tetragonal BaPbZr₂O₆ in P4/mmm, -1.5% uniaxial strain along [110] | PET-OMat-S (machine-learned potential) | total energy per atom referenced to zero strain: 2.199 meV per atom | σ (uniaxial, tension positive): -3.139 GPa